Within DFT (r2SCAN), F on O's site next to interstitial H in alpha-Al2O3 (R-3c) (charge -2, C1 symmetry, atom: the defect's H, with 2 Al as neighbours) is found to have an on-site force constant along the stiffest axis (all other atoms fixed) of 23.2 eV/Å², an on-site force constant along the intermediate principal axis (all other atoms fixed) of 6.62 eV/Å², an on-site IFC (softest axis, other atoms fixed) of 3.16 eV/Å² and an EZP(H) − EZP(D) in the harmonic approximation of 85 meV. Within transition-state theory on r2SCAN+rVV10, (cyclopentadienyl)tris(dimethylamido)hafnium adsorbed on a full inhibitor layer of methanethiol (bound by MeSH → CH3S* + ½ H2; 6.1 per nm²), less one molecule per cell, on clean Cu(111) (cell footprint 1.48 nm²) (remark: not checked against measurements; with estimated vibrations) is found to have an Arrhenius E_des for intact molecular desorption at 250 °C of 0.77 eV, a log₁₀ of the Arrhenius prefactor for desorption of the intact molecule, in s⁻¹, at 250 °C of 19.1, a log10 of the rate constant for non-dissociative desorption in s⁻¹ at 150 °C of 9.9, a log10 of the rate constant for non-dissociative desorption in s⁻¹ at 250 °C of 11.7 and a log10 of the rate constant for non-dissociative desorption in s⁻¹ at 350 °C of 12.8. Within ωB97X-D3(BJ), the transition state of the gas-phase protolysis Mo(N(CH3)2)4 + CH3OH → Mo(N(CH3)2)3(CH3O) + HN(CH3)2 (along the singlet reaction coordinate) is found to have an interatomic distance R(Mo-N) of the cleaving bond of 2.12 Å, a Mayer bond order for the Mo-N bond being cleaved of 0.67, an interatomic distance R(H-O) of the cleaving bond of 1.23 Å, a Mayer bond order for the H-O bond being cleaved of 0.47, a length of the forming Mo–O bond of 2.37 Å and a Mayer bond order (MBO) of the Mo–O bond being formed of 0.33. Within DFT (r2SCAN), germanium-doped GaAs (F-43m) with a dopant concentration of 8.1×10²⁰ atoms/cm³ (3.7% of the arsenic replaced) (periodic dopants in charge state q = 0, undoped lattice parameters from r2SCAN, w/o SOC) (remark: not checked against measurements) is found to have a cell volume times rms matrix element of the dopant potential between valence states separated by 0.64 Å⁻¹ and lying 0.34 eV from the band edge of 57 eV Å³. the reaction cyclo[CCHCHCHCHCHCHCH]* → CHCHCHCHCCHCHCH* on Al-terminated θ-CuAl2(001) was studied in rev-vdW-DF2 (remark: not checked against measurements), where its ΔE of reaction with adsorbates at infinite separation equals -0.20 eV. A Zn atom (bonded to 4 O; 2.14 Å from the defect) at an O vacancy (charge 0; the missing O was bonded to 2 In and 2 Zn; nearest metals In at 1.7 Å, Zn at 1.9 Å, In at 2.1 Å, Zn at 2.1 Å and Ga at 3.4 Å) in low-density amorphous InGaZnO₄ (5.24 g/cm³) was studied in HSE06 on r2SCAN geometries (remark: such values missed their lab check; a learned potential made the glass), where its zinc-67 quadrupolar coupling C_Q equals 35.6 MHz. the gas-phase reaction CH3CCH → CH2CCH + H was studied in r2SCAN-D4//PBE0-D3(BJ), where its reaction enthalpy at 298 K equals 351.0 kJ mol⁻¹. A Zn atom (bonded to 5 O; 3.94 Å from the defect) at an O vacancy (charge 0; the missing O was bonded to 2 In and 1 Ga; nearest metals In at 1.5 Å, In at 1.6 Å, Ga at 2.9 Å, Ga at 3.1 Å and In at 3.4 Å) in amorphous In-Ga-Zn-O (In:Ga:Zn = 3:1:2) was studied in DFT (r2SCAN) (remark: not checked against measurements; a learned potential made the glass; it may ionize in a larger cell; includes a lasting rearrangement of the glass; with the core hole its sign may differ), where its Zn 1s binding energy shift in the initial-state approximation, relative to the Zn mean in the pristine film equals 0.09 eV and its defect-induced initial-state shift in the Zn 1s binding energy of the same atom equals 0.10 eV. K adatom on a free-standing 1H-WS₂ monolayer with two neighbouring V_S2 column vacancies, top and bottom S missing in each was studied in RPBE on r2SCAN+rVV10 geometries (remark: not checked against measurements), where its energy barrier for passing through the monolayer from the landing site equals 6.22 eV. Within ωB97X-D3(BJ), the reactant complex of the gas-phase reaction HF + Si(OH)3(Si(OH)3) → SiH(OH)3 + SiF(OH)3 (singlet; second reactant: a molecular model of an oxygen vacancy, which is an Si-Si bond; surface modeled: silica) is found to have a scissile H–F bond distance of 0.96 Å, a Mayer bond order of the H–F bond broken in the reaction of 0.88, an internuclear distance R(Si-Si) of the bond that undergoes scission of 2.33 Å, a MBO(Si–Si), bond broken by the reaction of 0.87, a r(H–Si) for the bond made in the reaction of 2.84 Å and a Mayer bond order of the H–Si bond formed in the reaction of 0.00. gaseous RhCl(NH2)⁻ (triplet, anion of: amidochlororhodium) was studied in ωB97M-V//ωB97X-D3(BJ) (remark: the singlet is spin-contaminated, so the true gap is probably about twice this), where its E(singlet) − E(triplet) equals 0.25 eV. Within r2SCAN-D4//ωB97X-D3(BJ), gaseous SiH2(NHMe2) (name: (dimethylamine)dihydridosilicon) (remark: not checked against measurements; the ion is at best metastable) is found to have a vertical detachment energy of the anion (weakly bound fragments) of 1.69 eV. the gas-phase reaction C6H5NH2 + cyclo[NHSiH2NHSiH2] → C6H5NHSiH2NHSiH2NH2 (second reactant: a molecular model of a silazane ring of two Si; surface modeled: silicon nitride) was studied in transition-state theory with Eckart tunneling on ωB97M-V//ωB97X-D3(BJ) (remark: not checked against measurements; a structure keeps a stray imaginary mode), where its common logarithm of the limiting high-pressure reaction probability per collision at 100 °C equals -15.1, its common logarithm of the limiting high-pressure reaction probability per collision at 200 °C equals -13.3, its common logarithm of the limiting high-pressure reaction probability per collision at 300 °C equals -12.1 and its common logarithm of the limiting high-pressure reaction probability per collision at 400 °C equals -11.2. the Sc-terminated ScSi(010) slab with B substituted at one Sc site 2.6 Å below the surface (axes c < a < b, B relaxes off the site) was studied in rev-vdW-DF2 (remark: this method missed its lab check on pure metals; metastable, as a structure with a displaced host atom lies over 1 eV lower; reference state: run without spin, though it may be magnetic), where its segregation energy ΔE_seg referenced to a like site 4.8 Å beneath the surface (negative values favour this site) equals 0.20 eV. solid Ti(C10H18P3)2 (C10H18P3 has SMILES CC(C)(C)c1p[p-]c(C(C)(C)C)p1) (molecular crystal, space group C2221, 2 formula units per primitive cell, an ordered model of a disordered crystal) was studied in rev-vdW-DF2, where its average titanium–phosphorus bond length equals 2.541 Å, its average titanium–carbon bond length equals 2.410 Å, its smallest intermolecular P–H separation equals 2.82 Å, its smallest intermolecular C–H separation equals 2.77 Å and its shortest nonbonded H...H distance between molecules equals 2.36 Å. Within DFT (r2SCAN), Σ3 [1-10] asymmetric tilt grain boundary with (110)/(114) boundary planes in fcc Au is found to have a radius of the largest sphere that contains no nucleus of 2.20 Å. the reaction Al(C2H5)3Br* → Al(C2H5)2Br* + C2H5* on Al/Sc-terminated Al3Sc(111) was studied in r2SCAN+rVV10//rev-vdW-DF2 (remark: this method puts whole depositions too far uphill), where its ΔE of reaction with adsorbates at infinite separation equals -0.74 eV. An O atom (bonded to 2 In and 1 Ga; 3.64 Å from the defect) at interstitial H (charge -1; as H on metal; nearest metals In at 1.7 Å, Zn at 2.8 Å, In at 3.1 Å, Ga at 3.2 Å and Ga at 3.2 Å) in amorphous In-Ga-Zn-O (In:Ga:Zn = 3:2:1) was studied in DFT (r2SCAN) (remark: not checked against measurements; a learned potential made the glass; usually not the lowest form at this charge; without the cell's charged background, about 0.2 eV higher per unit of positive charge; with the core hole its sign may differ), where its O 1s binding energy shift in the initial-state approximation, relative to the O mean in the pristine film equals 0.52 eV and its defect-induced initial-state shift in the O 1s binding energy of the same atom equals -0.02 eV. the gas-phase reaction CH3Cl → CH3 + Cl was studied in PBE0-D3(BJ), where its reaction enthalpy at 298 K equals 348.9 kJ mol⁻¹ and its ΔS_rxn (298 K, 1 bar) equals 126 J/(mol K). A Ga atom (bonded to 5 O at 1.84 to 2.11 Å) in amorphous Ga-Zn-O with Ga:Zn = 5:1 (sample 1, generated by quenching, no defect introduced) was studied in r2SCAN with semicore states (remark: such values missed their lab check; a learned potential made the glass), where its ⁷¹Ga QCC (C_Q) equals 14.3 MHz. Within HISS, Mn at an interstitial site in diamond cubic silicon (total spin moment of 4 μB in the +1 charge state and 3 μB in the 0 charge state) (remark: such values missed their lab check) is found to have a lattice relaxation energy in charge state +1, starting from the relaxed structure of charge state 0 of 0.07 eV, a Huang–Rhys factor in charge state +1, starting from the geometry of charge state 0 of 2.9, an effective phonon energy at charge +1, +1/0 configuration coordinate of 25 meV, an effective phonon energy at charge 0, +1/0 configuration coordinate of 24 meV and an emission linewidth at 0 K for hole capture by the 0 charge state of 0.09 eV. Within harmonic transition-state theory on optB88-vdW//rev-vdW-DF2, splitting of surface-bound SiI₂OC(CH₃)(CHC(CH₃)(O)) into acac* and SiI₂* on the Ni/Si-terminated (111) facet of NiSi (acac: acetylacetonate) (remark: the same calculation in rev-vdW-DF2 missed its lab check on barriers; the surface itself rearranges; a bond is so stretched that an adsorbate may be little more than its pieces) is found to have a log₁₀(k_−1/s⁻¹), reverse step, per site with θ = 1 for each reacting adsorbate, T = 300 °C of 4.1. H at an interstitial site next to N at an interstitial site in m-hafnia (net magnetization 1 μB (q = -1), 0 μB (q = -2), metastable geometry for q = -2) was studied in HSE06 + one-dimensional multiphonon theory (remark: one charge is never the lowest (negative U); the same atoms are lower as another defect; other routes probably dominate; depends on where the coupling is taken; such values missed their lab check badly, and real capture can be far faster), where its electron capture cross section by direct multiphonon emission at room temperature for the defect in charge state -1 equals 1.9e-20 cm², its electron capture cross section by direct multiphonon emission at 150 K for the defect in charge state -1 equals 9.5e-22 cm², its electron capture cross section by direct multiphonon emission at 450 K for the defect in charge state -1 equals 1.1e-19 cm², its direct multiphonon rate coefficient for electron capture at room temperature into the defect with initial charge q = -1 equals 1.8e-13 cm³/s and its activation energy of the electron capture cross-section near 300 K, charge state -1 equals 0.12 eV. an isolated pair of neutral Kr and Pd atoms (lowest electronic state found, spin-unrestricted) was studied in scalar-relativistic LDA (remark: unlike r2SCAN's), where its excess of α over β electrons at an interatomic distance of 0.4 Å equals 2. Within transition-state theory on optB88-vdW//r2SCAN+rVV10, the reaction Si-H* + PH3 → Si-PH2* + H2 on 2×1 reconstruction of the Si₀.₅Ge₀.₅ (100) surface terminated with one hydrogen per dimerized atom (at a gas pressure of 10 Pa, in a 1.22 nm² simulation cell) (remark: r2SCAN+rVV10 missed its lab check on sticking probabilities; one random arrangement of the alloy; with estimated vibrations) is found to have a log10 of the rate constant from the adsorbed state in s⁻¹ at 250 °C of -8.4. the dissociation of gas-phase InH(OH)⁺ into In(OH)⁺ and H was studied in ωB97M-V//ωB97X-D3(BJ) (remark: not checked against measurements), where its 0 K dissociation energy equals 2.92 eV. Within hybrid DFT (HSE06), Ag on Si's site in 4H-SiC (P63mc) (in its lowest form at each charge) (remark: not checked against measurements) is found to have a V_rel (q = 0) of 8.7 Å^3, a slope of the defect formation energy versus biaxial strain in the (001) plane (tensile positive) for charge state 0 of -226 meV/% and a slope of defect formation energy vs. axial tensile strain, uniaxial stress in the [100] direction, q = 0 of -89 meV/%. An In atom (bonded to 6 O; 3.34 Å from the defect) at interstitial H (charge -1; as H on metal; nearest metals Zn at 1.5 Å, Ga at 2.1 Å, In at 3.3 Å, Zn at 3.4 Å and Ga at 3.5 Å) in amorphous In-Ga-Zn-O (In:Ga:Zn = 1:2:1) was studied in HSE06 on r2SCAN geometries (remark: such values missed their lab check, which had only other elements; a learned potential made the glass; usually not the lowest form at this charge; includes a lasting rearrangement of the glass), where its ¹¹⁵In quadrupole coupling C_Q (eQV_zz/h) equals 187 MHz. the gas-phase ion-pair formation e⁻ + SnCl2(thf) → SnCl(thf)⁺ + Cl⁻ + e⁻ (thf: tetrahydrofuran) was studied in ωB97M-V//ωB97X-D3(BJ) (remark: not checked against measurements), where its thermodynamic energy threshold E_thr at 0 K equals 6.44 eV. Within ωB97M-V//ωB97X-D3(BJ), the gas-phase dissociative electron attachment e⁻ + ZrF4(NHMe2) → ZrF3(NHMe2)⁻ + F (remark: not checked against measurements) is found to have a thermodynamic energy threshold E_thr at 0 K of 6.42 eV. thermal TaSi₂ ALD on TaSi₂(10-12) with Si termination (TaCp(CO)4 precursor pulse, then Si₂H₆ co-reactant pulse) (doses: 10 Pa for 2 s then 100 Pa for 10 s, with 5 s purges) was studied in a mean-field microkinetic model on r2SCAN+rVV10//rev-vdW-DF2 (worse than guessing on published processes) (remark: this model missed its lab check; the model has no sink for the precursor's carbon, so any that stays limits growth; saturation is unsure, as dense layers rebuild the surface; no growth of TaSi2, with solid SiC favoured; that may be false, as this functional puts deposition too far uphill), where its net Si GPC at 400 °C equals 0.00 atoms/nm² and its net Ta GPC at 400 °C equals 0.00 atoms/nm². gaseous POCl3 (name: phosphoryl chloride) was studied in r2SCAN-D4//ωB97X-D3(BJ) (remark: not checked against measurements), where its vertical IP equals 11.27 eV, its first adiabatic ionization energy equals 10.83 eV, its EA_ad equals 1.85 eV and its anion vertical electron detachment energy (VEDE) equals 3.50 eV.